DFT results

When NbAl3 (space group I4/mmm) (D022 structure, under a constant hydrostatic pressure of 8 GPa, in tension along [001], other stresses relaxed, stress and strain counted from the hydrostatic state) is calculated with DFT-r2SCAN (remark: past the first instability in r2SCAN), the frequency of the softest non-translational phonon mode in a small supercell under 20% tensile strain (negative values denote imaginary modes) is -2.20 THz and the frequency of the softest non-translational phonon mode in a small supercell under 22.5% tensile strain (negative values denote imaginary modes) is -3.19 THz.

When Be (space group P63/mmc) (in tension along [0001], other stresses relaxed) is calculated with DFT-r2SCAN, the frequency of the softest non-translational phonon mode in a small supercell under 12.5% tensile strain (negative values denote imaginary modes) is 3.06 THz.

When ZrC (space group Fm-3m) (in tension along [100], other stresses relaxed) is calculated with DFT-r2SCAN, the frequency of the softest non-translational phonon mode in a small supercell under 5% tensile strain (negative values denote imaginary modes) is 4.18 THz and the frequency of the softest non-translational phonon mode in a small supercell under 7.5% tensile strain (negative values denote imaginary modes) is 2.26 THz.

We ran DFT-r2SCAN on InN (space group P63mc) (wurtzite structure, in tension along [0001], other stresses relaxed) and found that its frequency of the softest non-translational phonon mode in a small supercell under 15% tensile strain (negative values denote imaginary modes) is 1.84 THz.

We ran DFT-r2SCAN on NbC (space group Fm-3m) (in tension along [111], other stresses relaxed) and found that its frequency of the softest non-translational phonon mode in a small supercell under 10% tensile strain (negative values denote imaginary modes) is 1.25 THz.

We ran DFT-PBEsol on Co (space group P63/mmc) (in shear on (0001) along [2-1-10], other stresses relaxed) (remark: past the first instability in PBEsol) and found that its minimum phonon frequency over q-points commensurate with a small supercell at a shear strain of 12.2% (excluding acoustic modes at Γ, imaginary given as negative) is 1.32 THz and its minimum phonon frequency over q-points commensurate with a small supercell at a shear strain of 14% (excluding acoustic modes at Γ, imaginary given as negative) is -0.51 THz.

We ran DFT-r2SCAN on GeTe (space group R3m) (polar rhombohedral structure, in shear on (10-11) along [-12-10], other stresses relaxed) and found that its minimum phonon frequency over q-points commensurate with a small supercell at a shear strain of 5.2% (excluding acoustic modes at Γ, imaginary given as negative) is 1.48 THz.

When TiAl (space group P4/mmm) (L10 structure, in uniaxial strain normal to (110), lateral lattice held) is calculated with DFT-r2SCAN (remark: past the first instability in r2SCAN), the frequency of the softest non-translational phonon mode in a small supercell under 12% tensile strain (negative values denote imaginary modes) is -2.08 THz and the frequency of the softest non-translational phonon mode in a small supercell under 21% tensile strain (negative values denote imaginary modes) is -2.90 THz.